First-principles data

bare Ta(110), surface Ta atom (bonded to H and 10 Ta; level with the adsorbate-free surface's top heavy atom; one of 2 alike) beside the adsorbed product of the step OMe* → H2C=O* + H* (earlier: OMe is adsorbed alone), coverage 0.81 per nm² by PBEsol ΔSCF on r²SCAN+rVV10 geometries (remark: the product may have lower forms) → Ta 4f7/2 core-level binding energy (CLBE, Fermi-level reference, aligned to one measured peak) 21.99 eV, Ta 4f7/2 CLS relative to the substrate component 0.42 eV
O vacancy with added N near the interface of orthorhombic HfO2(100) on amorphous SiO2, 0.3 Å into the orthorhombic HfO2 from interface 1 by DFT (r2SCAN) (remark: one site in one model; shallow levels aren't counted; the defect moves or rebonds away from this site; includes a wider rearrangement of the stack; a more oxidized form may be more stable) → thermodynamically stable charge state at EF = E_VBM of orthorhombic HfO2 5 e, preferred charge state with EF at the bottom of the conduction band of orthorhombic HfO2 -1 e
clean Al(111), C atom (in C6MoO5; bonded to Mo, and to 3 Al of the surface) of reacted Mo(CO)6 (split into C6MoO5 (on Al) and O (on Al)), coverage 0.91 per nm² by r²SCAN+rVV10 (remark: other products may be lower) → bond distance R(C–Mo) 2.34 angstrom, shortest C–Al_surf bond distance 1.92 angstrom, longest adsorbate–surface C–Al bond 1.94 angstrom, height above the topmost non-hydrogen atom of the adsorbate-free surface 1.1 angstrom
amorphous Ga2O3, O atom (bonded to 3 Ga; 3.87 Å from the defect) at interstitial H (charge -1; as a hydroxyl; nearest metals Ga at 2.4 Å, Ga at 2.4 Å, Ga at 2.6 Å, Ga at 2.6 Å and Ga at 2.6 Å) by DFT (r2SCAN) (remark: not checked against measurements; a learned potential made the glass; metals trap two of the electrons; includes a lasting rearrangement of the glass; without the cell's charged background, about 0.2 eV higher per unit of positive charge; with the core hole its sign may differ) → initial-state ΔBE(O 1s) vs. the O mean in the defect-free film 0.44 eV, initial-state ΔBE(O 1s) vs. the same atom without the defect 0.01 eV
HZO (Cmmm, no. 65), point defect Ag_Hf, in the growth that favours it most, with chemical potentials relative to the elements of 0 eV for Ag and -9.21 eV for Hf by r²SCAN with HSE06 band edges (remark: the host itself is unstable; the chemical potentials are unsure; not checked against measurements) → defect formation energy ΔHD,q (q = +1, EF = EV) 2.96 eV, defect formation energy ΔHD,q (q = 0, EF = EV) 3.89 eV, defect formation energy ΔHD,q (q = -1, EF = EV) 5.07 eV, defect formation energy ΔHD,q (q = -2, EF = EV) 6.95 eV, defect formation energy ΔHD,q (q = -3, EF = EV) 9.58 eV, formation energy (EF = Eg/2) 1.64 eV
C2H2* → 2 CH* step on the Al/Co-terminated CoAl(110) surface at a precoverage of 4.4 AlCl per nm², 0.91 nm² cell by rev-vdW-DF2 (remark: this method missed its lab check on clean surfaces' barriers; the barrier may be too high, as the path starts above the reactants' lowest state) → Ea from the adsorbed reactant 1.76 eV, ETS − E(separately adsorbed products) 1.34 eV, transition-state energy relative to that on the clean surface, both referenced to the gas phase 0.14 eV
gallium(III) phosphide (F-43m, no. 216), primary knock-on gallium atom, bonded to 4 P, 144-atom cell at 0 K, kicked along [-1 0.15 0.55], 46° from pointing at a bonded neighbour, on a line that passes 1.1 Å from the P atom 4.4 Å ahead, one trajectory after a recoil of 27.1 eV by DFT (r2SCAN) (remark: not checked against measurements; may depend on the cell's size, as an interstitial ended nearer an image of its vacancy; run without spin, though a magnetic state lies lower) → stored defect energy after relaxation 7.47 eV
4H-SiC (P63mc), Cl on C's site next to Ti on Si's site, 4H polytype, charge -1, Cs symmetry by DFT (r2SCAN) (remark: the ground state's spin is unsure) → average distance between the defect Cl atom and 2 neighboring Si atoms 2.245 angstrom, total spin magnetic moment 2 Bohr magnetons